Task: estimate the r2SCAN+U result for La7ScMo6O30 (R-3).
Answer: bulk modulus K 111 GPa

Task: estimate the r2SCAN+U result for RbScTiV2O8 (Cm).
Answer: bulk modulus K 146 GPa